* perovskite-phase BaZrO3 with Ca occupying 6 of the Ba sites in 8 formula units, one stress-free SQS supercell, P42mc symmetry, apc ≤ bpc ≤ cpc: LDA (remark: not checked against measurements) unit cell parameter a 4.007 Å, lattice parameter b 4.015 Å, c lattice parameter 4.015 Å, unit-cell volume per formula unit (V/Z) 64.59 Å³